| Formula | Case | Method | Length of the newly formed Zr–Cl bond in the product [Å] |
|---|---|---|---|
| hydroxylated ZrO₂(1̄11) (monoclinic) bearing 2.3 terminal OH/nm², 2.3 bridging OH/nm² and 2.3 H₂O/nm² | etch step *Zr + *OH + HCl(g) + H2O(g) → *Zr-Cl + H2O(g) + H2O(g) (HCl turning OH into H2O, with H2O as the proton's relay), 1.33 nm² slab model | r²SCAN+rVV10 | 2.60 |